| formula | space group | case | method | remark | result |
|---|---|---|---|---|---|
| pristine platinum (111) substrate | - | Cl atom (bonded to 3 Pt of the surface; one of 2 alike) of reacted Cl2 (split into 2 × Cl (on Pt)), adsorbate coverage of 0.94 per nm² | r2SCAN+rVV10 | other products may be lower | distance from Cl to the nearest surface Pt atom 2.46 Å; longest Cl–Pt bond length to the surface 2.49 Å; vertical distance above the highest heavy atom of the adsorbate-free surface 1.8 Å |
| nickel monoaluminide | Pm-3m, No. 221 | cadmium diffusion by exchange with a vacancy, substituting for Al, as a complex with a vacant Al site | optB86b-vdW on r2SCAN geometries | not checked against measurements; in the lowest pair an atom of Ni has filled the Al vacancy and left its own site empty | solute–vacancy binding energy (positive = attractive) 0.26 eV |